Calculated properties

According to r2SCAN, NaBa4Ge2ON5 (P-1) has a theoretical density of 5.45 g cm⁻³, a ΔE vs. competing phases of 23 meV atom⁻¹ and a cohesive energy of the solid of 4.31 eV/atom.
According to r2SCAN, BeTe (P63mc) has a theoretical density of 5.01 g cm⁻³, a ΔE vs. competing phases of -463 meV atom⁻¹ and a cohesive energy of the solid of 3.50 eV/atom. When BeTe (F-43m) is measured, the cohesive energy is 661 kJ/mol (heats of formation). When BeTe (zincblende, F-43m) is measured, the density is 5.09 g/cm³ (calculated (X-ray) density).